First-principles data

The (11-20) surface plane of ilmenite-type TiZnO$_3$ (slab thickness = 5.1 Å) was studied in GGA-PBE, where its electron affinity equals 4.05 eV. Within r²SCAN, an atomically thin sheet of orthorhombic tungsten molybdenum oxide WMoO$_6$ (Amm2) (2L) (remark: doubtful) is found to have an electron affinity of 8.02 eV. Within r²SCAN, the (110) surface plane of tetragonal intermetallic LiBi (P4/mmm) (slab thickness = 14.1 Å) (remark: doubtful: it includes the strain energy of another functional's geometry) is found to have a surface energy of 0.42 J/m2. The (001) surface plane of monoclinic intermetallic Ni$_2$Cu$_3$ (C2/m) (slab thickness = 3.9 Å) was studied in GGA-PBEsol, where its density of states within about 0.2 eV of the Fermi level equals 1.941 states/eV per atom.